Computed values

rev-vdW-DF2//r2SCAN+rVV10 predicts that dicarbonyl(cyclopentadienyl)cobalt adsorbed on a full inhibitor layer of (dimethylamino)trimethylsilane (bound by SiMe3(NMe2) → SiC5H14N* + ½ H2; 1.9 per nm²) on clean (0001) facet of Ru (A = 1.57 nm² per cell) (remark: not checked against measurements; it binds more strongly between the inhibitors) has an energy change on adsorption of the intact molecule (negative if bound) of -0.33 eV.